Simulation summary

Crystal, Case, Method, Remark, "d_min(Se–O), q = +6 [angstrom]", "Se displacement from the ideal lattice site, charge state +6 [angstrom]", "d_min(Se–O), q = +2 [angstrom]", "Se displacement from the ideal lattice site, charge state +2 [angstrom]", "d_min(Se–Hf), q = 0 [angstrom]", "Se displacement from the ideal lattice site, charge state 0 [angstrom]"
tetragonal hafnium dioxide, Se_O, r²SCAN, this charge state isn't settled, 1.73, 1.59, 1.87, 0.45, 2.47, 0.38